Simulation summary

Co-Cu compound Co5Cu2 (R-3m); PBEsol; net magnetic moment 1.13 μB per atom